Simulation summary

r²SCAN predicts that the recoil ejection of Br from the surface of initially clean Si(100)-p(2×2) (asymmetric dimers) with 6.8 Br/nm² added (bromine at the very top of the slab, attached through 1 Br–Si bond, recoiling perpendicularly outward, 0 K, 1.18 nm² cell) (remark: Bader's method divides the host's own bonds unreliably) has an average Bader charge on the bonded Si neighbours prior to recoil of 0.59 e.